DFT results

* CdZnS2 (space group Pmc2_1), conduction-band electrons: r2SCAN+SOC peak relaxation-time-normalized power factor at 300 K 1.7 ×10¹⁰ W/(m K² s), peak relaxation-time-normalized power factor at 600 K 4.7 ×10¹⁰ W/(m K² s), peak relaxation-time-normalized power factor at 900 K 8.4 ×10¹⁰ W/(m K² s)